Calculated properties

compound	symmetry	theory	C33 [GPa]	C44 [GPa]	polycrystalline Poisson's ratio ν (Hill average)	polycrystalline longitudinal sound velocity [km/s]	vt (polycrystal) [km/s]	Debye temperature derived from elastic moduli [K]
ZrTiMoN3	P312	DFT-PBEsol	693.7	207.1	0.240	8.623	5.045	762.1
W₅Cr	P4/mmm	DFT-PBEsol	527.4	131.6	0.300	5.321	2.845	383.6
Ruddlesden-Popper Rb₃Cd₂Cl₇	-	HISS+SOC	43.76	7.72	0.314	3.445	1.794	192.2
ordered MgSe₀.₅Te₀.₅	P4/mmm	DFT-PBEsol	112.0	34.37	0.229	4.798	2.846	329.4